{"formula": "Ba3 Ge1 O9 Si2", "sg": "No. 38", "xc": "DFT-r2SCAN", "E_form [eV per atom]": -2.9}
{"formula": "C1 Li1 Mg2 Sc2 Ti2", "sg": "No. 166", "xc": "DFT-r2SCAN", "E_form [eV per atom]": -0.2}
{"formula": "Co2RhPt2", "sg": "P4/m", "xc": "DFT-r2SCAN", "E_form [eV per atom]": -0.1}
{"formula": "PmPaO4", "sg": "I41/amd", "xc": "DFT-r2SCAN", "E_form [eV per atom]": -4.0}
{"formula": "Ba3 Fe3 O12 Sr2", "sg": "No. 160", "xc": "r²SCAN+U", "E_form [eV per atom]": -2.2}
{"formula": "ferrous titanate", "sg": "No. 71", "xc": "r²SCAN+U", "E_form [eV per atom]": -2.5, "measured": "FeTiO3 (ilmenite, R-3): formation enthalpy -2.502 eV/atom"}
{"formula": "Ba2 Br2 O2 Zn1", "sg": "No. 139", "xc": "DFT-r2SCAN", "E_form [eV per atom]": -2.4}
{"formula": "Li5 Sb1 Sn1 Zn1", "sg": "No. 160", "xc": "r²SCAN+rVV10", "E_form [eV per atom]": -0.5}
{"formula": "lutetium oxybromide", "sg": "No. 129", "xc": "optB86b-vdW", "E_form [eV per atom]": -3.0}
{"formula": "B4 P4 W9", "sg": "No. 115", "case": "nonmagnetic calculation", "xc": "DFT-r2SCAN", "E_form [eV per atom]": -0.3}
{"formula": "Au3In", "sg": "Pm-3m", "xc": "DFT-r2SCAN", "E_form [eV per atom]": -0.1}
{"formula": "H9 I3 N4", "sg": "No. 160", "xc": "r²SCAN+D4", "E_form [eV per atom]": -0.1}
{"formula": "Br3 I5 Nb2", "sg": "No. 1", "xc": "r²SCAN+rVV10", "E_form [eV per atom]": -0.7}
{"formula": "PaRuSb", "sg": "F-43m", "xc": "DFT-r2SCAN", "E_form [eV per atom]": -0.7}
{"formula": "Ni1 Si2 Ti2", "sg": "No. 127", "xc": "DFT-r2SCAN", "E_form [eV per atom]": -0.8}
{"formula": "Al1 La3", "sg": "No. 82", "xc": "DFT-r2SCAN", "E_form [eV per atom]": -0.2}
{"formula": "In3 Mg5 Tm1", "sg": "No. 38", "xc": "DFT-r2SCAN", "E_form [eV per atom]": -0.2}
{"formula": "ScBe5", "sg": "P6/mmm", "xc": "DFT-r2SCAN", "E_form [eV per atom]": -0.2}
{"formula": "Ag1 Cs2 F6 Ga1", "sg": "No. 166", "xc": "r²SCAN+rVV10", "E_form [eV per atom]": -2.7}
{"formula": "Ni1 Pd2 Ti1", "sg": "No. 123", "xc": "DFT-r2SCAN", "E_form [eV per atom]": -0.5}
{"formula": "HfBeZn", "sg": "Immm", "xc": "r²SCAN+rVV10", "E_form [eV per atom]": -0.2}
{"formula": "O8 P3 Rb1", "sg": "No. 1", "xc": "DFT-r2SCAN", "E_form [eV per atom]": -2.2}
{"formula": "F4 O1 Os1 Rb1", "sg": "No. 83", "xc": "DFT-r2SCAN", "E_form [eV per atom]": -2.3}
{"formula": "I1 In4 Ir1", "sg": "No. 125", "case": "nonmagnetic calculation", "xc": "DFT-r2SCAN", "E_form [eV per atom]": -0.1}